Calculated properties

Compound; Case; Functional; Remark; Result
amorphous InGaZnO4 (cooled at 270 K/ps); O atom (bonded to 1 In, 2 Ga and 1 Zn at 1.92 to 2.23 Å), defect-free, quenched sample 1; LAK on r2SCAN geometries; "such values missed their lab check; a learned potential made the glass"; electric quadrupole coupling constant C_Q of the O-17 nucleus -2.38 MHz
Cl-covered Pt(110) at a coverage of 6.9 Cl atoms/nm², starting from the clean surface; removal of one surface atom as PtCl2(g), in-plane supercell area: 0.87 nm2; r2SCAN+rVV10; "not checked against measurements; an upper bound; its electronic state is in doubt"; minimum removal energy over the sites sampled, any ligands coming from the surface 4.11 eV
isolated neutral Rh–Ag atom pair; sign convention: + for a positive Ag end, state: lowest found; scalar-relativistic r2SCAN; -; electric dipole moment μ(r = 2.4 Å) -0.31 D
an isolated pair of neutral Be and Ta atoms; lowest electronic state found, relative to the separate atoms; scalar-relativistic MP2; "not checked against measurements; lacks spin-orbit coupling, which matters here"; "interatomic potential at 1.3 Å 9.818 eV; interatomic potential at 1.4 Å 6.669 eV; interatomic potential at 1.5 Å 4.629 eV; interatomic potential at 1.6 Å 2.523 eV; interatomic potential at 1.8 Å 0.730 eV; interatomic potential at 2 Å -0.560 eV"